| Compound | Space group | Functional | Bulk modulus B [GPa] |
|---|---|---|---|
| In₂Ga₂AlN₅ | No. 5 | PET-OMat-S (machine-learned potential) | 149 |